Computed values

We ran r²SCAN on PtIrMoW (space group Pmmm, No. 47) and found that its formation enthalpy is -0.28 eV atom⁻¹.